DFT results

Crystal, Symmetry, System, Method, Remark, Result, measured
Mn2(SO4)3, P-1, -, r²SCAN+U+rVV10, -, mean atomic volume 12.6 Å³/atom, -
Mn3CrO6, "Ia-3, no. 206", -, r²SCAN, -, shear modulus μ 85 GPa; Young's modulus 223 GPa, -
Mn3Co4Al, "Im-3m, no. 229", (211) facet, r²SCAN, -, work function φ 4.21 eV, -
GaP3N6, "Pna21, no. 33", -, r²SCAN+rVV10, -, mass per unit volume 3.71 g/cm3; ΔE vs. competing phases -55 meV atom⁻¹; energy of cohesion 4.81 eV atom⁻¹, -
KBa3Sr4Ta2V6O24, "R-3m, no. 166", -, r²SCAN, -, formation enthalpy -3.03 eV atom⁻¹, -
Ga4Ru3O12, P21/c, -, r²SCAN, -, formation enthalpy -1.63 eV atom⁻¹, -
ScF3, "Pnna, no. 52", -, r²SCAN, -, net magnetization 0.00 Bohr magnetons per atom, -
Ir2VO7, "P21/c, no. 14", -, r²SCAN+rVV10, the magnetic order is undecided, net magnetization 0.04 Bohr magnetons per atom, -
B4CN4, "P-3m1, no. 164", -, r²SCAN+rVV10, -, formation enthalpy -1.25 eV atom⁻¹, -
ZnBe2Si3N6, "Cm, no. 8", -, AFQMC on the volume (with the RPA's size correction), -, V0 (AFQMC) 9.06 Å³/atom; ΔV/V (AFQMC − DFT) 0.4 %; bulk modulus from auxiliary-field quantum Monte Carlo 226 GPa, -
L21 Ni2FeGa, -, (211) facet, r²SCAN, -, work function φ 4.47 eV, -
LaBiRuO5, "P2/m, no. 10", -, r²SCAN+rVV10, -, mean atomic volume 13.9 Å³/atom, -
K5Ti6Te12, "P1, no. 1", (011) facet, r²SCAN+rVV10, -, surface energy σ 0.16 J m⁻², -
CaFeNiP2, "I-4m2, no. 119", "u: 6.4, double counting: fixed, bands: pbesol, kelvin: 600", PBEsol+DMFT at 600 K with U = 6.4 eV and a fixed double counting, -, "minimum of the magnetic-ion character at the VBM and at the CBM (DMFT, 0 if gapless or if the gap is set by a wide band) 0.00 %", -
SrBiCdFeO6, "Pc, no. 7", -, r²SCAN+U, -, largest atomic magnetic moment 3.95 μB; magnetization 0.00 T; E(lowest non-FM order) − E(FM) -56 meV per magnetic atom, -
HfSi2, "P21/m, no. 11", treated as non-magnetic, r²SCAN, -, calculated E_gap 0.00 eV, "HfSi2 (Cmcm): band gap 0 eV (metallic, no gap)"
KGaH4, "Pnma, no. 62", -, HSE06, -, calculated minimum direct energy gap 6.36 eV, -
Lu2MgTaO5N, "Pc, no. 7", -, r²SCANh, -, net magnetization 0.00 Bohr magnetons per atom, -
W2O5, "P-3m1, no. 164", -, r²SCAN+U, -, mass per unit volume 5.14 g/cm3, -
Sr2InF7, "Pnma, no. 62", -, r²SCAN, -, formation enthalpy -3.65 eV atom⁻¹, -
BaFeTe3, Aea2, -, r²SCAN+rVV10, -, formation enthalpy -0.83 eV atom⁻¹, -
AuInGa2O6, "P-1, no. 2", -, r²SCAN, -, mean atomic volume 11.2 Å³/atom, -
YCoC, P42/mmc, "element: C, hole: whole", "r²SCAN, with a whole hole", -, cross-section σ at the first carbon K-edge NEXAFS peak with a full 1s hole 1.534 Mb, -
MnP-type VS, -, -, PBEsol, -, shear modulus μ 90 GPa; Young's modulus 231 GPa, -